r2SCAN+D3(BJ) run on HfNbSn2S4Se4 (space group P-1) (remark: doubtful: the cell and its end members may not have kept one structure) finished: mixing energy relative to HfSnS2Se2 and NbSnS2Se2 in the C2/m structure = 1.616 meV/atom